DFT (r2SCAN) run on Pb4SnSe2Te3 (I4mm, #107), (100) surface plane, film thickness 4.4 Å finished: surface energy γ = 0.2 J/m²
rev-vdW-DF2 run on nickel palladium fluoride (NiPdF10) (P-1, #2) finished: density of states within about 0.4 eV of the Fermi energy = 0.904 states/eV per atom, spin polarization near the Fermi level = -24.65 %, largest single-site spin moment (m_max) = 1.174 μB, ΔE_mix vs. C2/c PdF5 and C2/c NiF5 = 0.324 meV/atom
DFT (LDA) run on Y2Ni3ZnGa4 (P-4m2), neutral Ni-on-Y antisite, 30-atom cell, from the pure elements (remark: doubtful: it includes the strain energy of another functional's geometry) finished: formation enthalpy = 4.2 eV
hybrid DFT (HSE06) run on yttrium iron germanide (YFeGe2) (R-3m, #166), neutral vacancy on the Y sublattice (V_Y), 32-atom supercell (remark: not the ground state; doubtful: the run may have ended in a false, metastable or unconverged electronic or spin state) finished: density of states within about 0.4 eV of the Fermi energy = 0.262 states/eV per atom, spin polarization near the Fermi level = -14.14 %, total spin magnetic moment of the cell = 18.61 μB, largest single-site spin moment (m_max) = 3.023 μB
GW (G0W0 from PBE) run on HgAsP (R3m, #160), (11-20) surface plane, film thickness 10.2 Å finished: theoretical energy gap = 0.5 eV
hybrid DFT (HSE06) run on TiPd4 (I4/m) finished: density of states within about 0.2 eV of the Fermi energy = 0.727 states/eV per atom
DFT (r2SCAN) run on ordered Mg1.5Cd0.5Cu3Ga (P3m1, #156) finished: formation energy per atom = -0.2 eV/atom
DFT (r2SCAN) run on niobium nickel germanide (NbNiGe) (I4/mmm, #139), (001) surface plane, film thickness 6.4 Å finished: mean distance to the closest neighbouring atom = 2.571 Å, slab thickness between the outermost nuclei = 3.969 Å, minimum interatomic distance = 2.570 Å
vdW-DF3-opt2 run on intermetallic PtNi3Cu2Al4 (P3m1, #156) finished: theoretical energy gap = 0.0 eV
DFT (r2SCAN) run on rubidium hydrogen sulfide (RbHS) (R3m, #160), neutral Rb interstitial (Rb_i), 36-atom supercell finished: theoretical widest DOS gap near the Fermi level E_F = 3.008 eV, theoretical ε(lowest unoccupied) − ε(highest occupied) = 0.218 eV
DFT-PBEsol run on VRhAs (Pnma), (100) surface, 12.1 Å film (remark: doubtful) finished: theoretical energy gap = 0.0 eV
DFT-PBEsol run on wolframite-type nickel molybdate, Ni-site Li (Li_Ni), substitution level 1/4 (remark: not the ground state) finished: total spin magnetic moment of the cell = 5 μB, largest single-site spin moment (m_max) = 1.232 μB